- AlB2-type HoB₂: r²SCAN ρ(300 K) 14.1 μΩ-cm
- triclinic SbCl₂F in P-1: r2SCAN+rVV10 average volume per atom 24.2 Å3/atom
- TlSe-type TlInTe₂: r2SCAN, of the electrons alone, at long wavelengths n_max − n_min 0.190, n 3.350
- hexagonal MgBeSi₂C₃ in P6₃/mmc, gap: HSE06, wavelength: 589, thickness: 500: an independent-particle absorption spectrum (r2SCAN, shifted to HSE06's gap) calculated absorption onset offset E_onset − Eg 1.40 eV, refractive index at a wavelength of 589 nm 2.73, optical birefringence at 589 nm 0.416
- Na2Sb(AsF6)F6 in P-3: r²SCAN (remark: without LO-TO splitting) highest Γ-point phonon frequency 726 cm-1
- tetragonal CaCu₄P₂ in P4₂/mnm: a learned potential, quasi-harmonic to first order, on a structure that the potential relaxed and DFT didn't direction-averaged linear CTE at 300 K (MLIP) 16.2 10⁻⁶/K, mean Grüneisen constant at 300 K using a machine-learned force field 1.96, (∂P/∂T)_V at 300 K from a machine-learned interatomic potential 5.22 MPa/K, linear thermal expansion coefficient along the a axis at 300 K from a machine-learning potential 14.6 10⁻⁶/K, linear thermal expansion coefficient along the b axis at 300 K from a machine-learned potential 14.6 10⁻⁶/K, MLIP-predicted c-axis CTE at 300 K 19.3 10⁻⁶/K
- rhombohedral Ca₂MgTeO₆ in R-3: HSE calculated minimum direct band gap 5.32 eV, calculated energy gap including spin-orbit interaction 5.15 eV
- Ti2RhB2 in Pbam: r²SCAN magnetization M 0.00 μ_B/atom
- Nb6RuPd in Pm-3, wavelength: 633, thickness: 10: r²SCAN ⟨σ_abs⟩/V over the 700–1350 nm band for a small sphere in H₂O 2.5 μm² per μm³, mean imaginary relative permittivity ε″ due to interband transitions in the 800–2500 nm range 72.9
- YbTiN2 in R-3m: PBEsol, Reuss's bound at 300 K Reuss lower bound on the bulk modulus at T = 300 K from GGA-PBEsol 211 GPa
- Laves phase Mg₂Ir₃Si: r²SCAN calculated density 11.78 g/cc, E_compound − E_competing phases 48 meV per atom, atomisation energy per atom 5.47 eV atom⁻¹, density of states at the Fermi level 0.61 per eV per atom
- LaZnPO in P63mc: r²SCAN average volume per atom 18.7 Å3/atom
- FeN4 in P4/mmm: r²SCAN max. atomic moment 0.47 μ_B, net magnetization 0.00 T, magnitude of the spin polarisation P at the Fermi energy 0.0 %, magnetic energy difference ΔE = E_other − EFM (lowest-energy other order) -21 meV per magnetic atom
- Al10SiO17 in P63mc: HSE static dielectric constant ε0 6.8
- orthorhombic Ca₂MgPt₂ in Immm: r²SCAN calculated density 7.47 g/cc, E_compound − E_competing phases -25 meV per atom, atomisation energy per atom 4.38 eV atom⁻¹, density of states at the Fermi level 0.41 per eV per atom
- tetragonal ThMn₂Ge₂ in I4/mmm: r²SCAN magnetization M 0.00 μ_B/atom
- orthorhombic SiP₂ in Pnma: r2SCAN with independent particles and HSE06's gap ion-clamped dielectric constant within the independent-particle approximation (IPA) 8.30, polarization-dependent absorption edge shift 0.28 eV, photovoltaic efficiency limit for an absorber thickness of 500 nm 13.5 %, absorption coefficient at 589 nm 0.02 per μm
- hexagonal URh₄Ir₃Si₃ in P-6m2: the learned potential PET-OMATPES, at its own relaxed structure and not DFT's equilibrium volume predicted by a machine-learned interatomic potential 15.15 Å3/atom, ML-potential energy of formation for structures optimised with the same potential -0.504 eV atom⁻¹, MLIP energy above competing phases (MLIP-relaxed structures) 301 meV per atom
- rhombohedral CaAl₂Se₄ in R-3m: HSE06+D3 calculated minimum direct band gap 1.81 eV, calculated density 3.94 g/cc, E_compound − E_competing phases 112 meV per atom
- orthorhombic CaPbI₄ in Pmma: optB86b-vdW calculated density 4.99 g/cc, E_compound − E_competing phases 43 meV per atom
- tetragonal Tl₃Te₄Br in P4/mmm: r2SCAN+rVV10 energy width ΔE of the transparent range above the lowest plasmon resonance 0.00 eV, width of the spectral range with hyperbolic behavior 2.30 eV, C* 37, CIELAB L* 84, a* value -7, color coordinate b* 36
- LiLaCu2P2 in P-3m1: r²SCAN magnetization M 0.00 μ_B/atom
- Zr2TeSe in P-6m2: optB86b-vdW formation energy per atom -1.17 eV atom⁻¹
- trigonal KLiZn₂As₂ in P-3m1: r²SCAN formation energy per atom -0.58 eV atom⁻¹